Computed values

With r²SCAN ΔSCF on r²SCAN+rVV10 geometries, we obtain for a surface W atom (bonded to 10 W, and to S of the adsorbate; level with the adsorbate-free surface's top heavy atom) beside intact adsorbed thiophene on bare W(110) surface (coverage 0.88 per nm²) (remark: its lab check passed, but had no case like this; at best metastable, as a reacted form is lower) a BE(W 4f7/2) relative to the Fermi edge with single-line experimental calibration of 31.06 eV, a ΔEB(W 4f7/2) relative to the substrate line of -0.33 eV, an initial-state contribution to the W 4f7/2 core-level shift relative to the substrate peak of -0.18 eV and a core-hole screening contribution to the W 4f7/2 BE shift relative to the substrate signal of -0.15 eV.